First-principles data

| Compound | System | Functional | Remark | Trap depth Ec − Et (+2/0) [eV] | +2/0 defect level depth below the conduction band edge (positive = below EC), after any hop to a lower-energy site in each charge state [eV] |
|---|---|---|---|---|---|
| O vacancy holding two H in amorphous InGaZnO4 (cooled at 3 K/ps) | averaged over sites | DD-PBE0 | a learned potential made the glass; not checked against measurements | -0.11 | -0.05 |